Simulation summary

crystal & symmetry & case & method & remark & result \\
\hline
PtRh$_3$La$_2$P$_4$ & C222, #21 & ruthenium at the rhodium position (RuRh) (4-fold site), 1/9 substitution & r2SCAN & doubtful: it includes the strain energy of another functional's geometry & substitutional energy 0.25 eV \\
Sn$_5$Ge$_7$ & P3, #143 & indium at the germanium position (InGe) (next to 4 Sn), 1/21 substitution & vdW-DF2 & doubtful: it includes the strain energy of another functional's geometry & substitutional energy 0.37 eV \\
NbSiSe & P4/nmm, #129 & 2D slab, 3-layer & r2SCAN & - & vacuum work function 4.61 eV \\
Bi$_2$GaTi$_3$Zr$_3$ & P$\bar{6}$2m, #189 & - & r2SCAN & - & near-Fermi-level density of states (DOS, window half-width ≈ 0.4 eV) 0.456 states/eV per atom \\